formula; symmetry; theory; result
AlAg2TlF6; R-3; r2SCAN shifted to the HSE06 gap; "refractive index at long wavelengths 1.72; electronic permittivity 2.97; refractive index at 589 nm 1.76; birefringence at long wavelengths 0.069; birefringence at 589 nm 0.088; Abbe number 28"
manganese monogermanide; P63/mmc; DFT-r2SCAN; nearest neighbours (Mn–Ge) 2.53 Å
Am(NO3)(SO4)·3H2O; P21/m; r2SCAN+rVV10; "quadrupole coupling size (S) 0.978 MHz; highest NQR line (S) 0.521 MHz"
CaZn2(AsO4)2; P-1; DFT-r2SCAN; "gap slope with pressure 33.6 meV/GPa; calculated gap slope with log volume -1.92 eV; calculated least direct gap slope with log volume -2.06 eV; hydrostatic bulk modulus 57.0 GPa"
ZnPt2Zr; Pmmn; DFT-r2SCAN; "quadrupole coupling size (Zn) 5.04 MHz; highest NQR line (Zn) 1.38 MHz"
ZnCoAs2O7; P21/c; r2SCAN+U; "energy above hull 17 meV/atom; density 4.78 g/cm³"
Fe4CaSi6; I-42m; DFT-r2SCAN; energy of formation -0.17 eV per atom
Bi3PtTe; P21/m; r2SCAN+rVV10; "permittivity at 633 nm (ε1) -3.4; permittivity at 633 nm (ε2) 30"